Simulation summary

Crystal	Case	Functional	Remark	Result
amorphous-phase InGaZnO4	O atom (bonded to 2 In and 1 Ga; to 3 In and 1 Ga without the defect; 2.68 Å from the defect) at interstitial H (charge -1; as H on metal; nearest metals In at 1.8 Å, In at 1.9 Å, Ga at 3.1 Å, Ga at 3.2 Å and Zn at 3.4 Å)	HSE06 on r2SCAN geometries	such values missed their lab check; a learned potential made the glass; usually not the lowest form at this charge; includes a lasting rearrangement of the glass	¹⁷O quadrupolar coupling constant C_Q 5.35 MHz
amorphous SiO2 with 4.1 OH per nm²	reaction O-[C4H12NSi]* + HfCp2Cl2 → O-Hf(C5H5)2Cl* + [C4H12NSi]Cl (HfCp2Cl2 = dichlorobis(cyclopentadienyl)hafnium) at a full inhibitor layer of bis(dimethylamino)dimethylsilane (bound by SiMe2(NMe2)2 + H* → SiC4H12N* + C2H7N; 2.1 per nm²), 1.45 nm² cell, gas at 10 Pa	transition-state theory on rev-vdW-DF2//r2SCAN+rVV10	not checked against measurements; a higher saddle may lie on the way; one patch of a glass that a learned potential made; the slab has a lower form; with estimated vibrations	log10 of the rate constant from the adsorbed state in s⁻¹ at 250 °C -19.2